Computed values

Crystal	Space group	Functional	Remark	E_form [eV per atom]	observed
LaN2	Fm-3m	hybrid DFT (HSE06)	-	0.95	-
Ti2ZrMoSe8	#10	hybrid DFT (HSE06)	doubtful: it includes the strain energy of another functional's geometry	-1.09	-
rubidium hexafluoroscandate	#225	WC	-	-3.44	-
GeSi6C	#160	MACE-MPA-0 (machine-learned potential)	-	0.23	-
ScAl2Ga2N5	#5	DFT (r2SCAN)	-	-1.26	-
LiZn2ScO4	#40	hybrid DFT (HSE06)	-	-2.25	-
In3AlN2As2	#25	PET-OMAD-S (machine-learned potential)	-	-0.07	-
K4HClBr2	#10	hybrid DFT (HSE06)	doubtful: it includes the strain energy of another functional's geometry	-1.51	-
niobium(IV) sulfide	#160	DFT (LDA)	doubtful: it includes the strain energy of another functional's geometry	-1.34	NbS2 (phase not stated): formation enthalpy -356 kJ/mol (298.15 K)
Cu3Ag	#59	DFT (r2SCAN)	-	0.10	-
Zr2VS2Se4	#156	rev-vdW-DF2	doubtful: it includes the strain energy of another functional's geometry	-1.22	-
n = 2 Ruddlesden–Popper Ba3Hf2S7	-	PET-OMat-S (machine-learned potential)	-	-1.89	-
Ca2Au3As4	P4mm	MACE-MPA-0 (machine-learned potential)	-	-0.47	-
RbBeSb	#194	mBEEF	-	-0.30	-
Ge2BiSc3Te8	#6	r2SCAN+rVV10	-	-0.79	-
V4Cu5O12	#15	DFT (LDA)	doubtful: it includes the strain energy of another functional's geometry	-1.86	-
NbMo	#166	DFT (r2SCAN)	-	0.27	-
Mg3HfAu4	P4/mmm	BLYP	-	-0.65	-
La4PdPtAl2	#25	DFT-PBEsol	-	-0.61	-
BaSc2Se4O12	#2	MACE-MPA-0 (machine-learned potential)	-	-2.02	-
Ta2Al3Ti2	#166	DFT-PBEsol	-	-0.09	-
NbCoGa	P-62m	OFR2	doubtful: it includes the strain energy of another functional's geometry	-0.35	-
Cu2HgSnSe4	I-4	vdW-DF2	doubtful: it includes the strain energy of another functional's geometry	-0.14	-
Ta3W4	#139	hybrid DFT (HSE06)	-	-0.11	-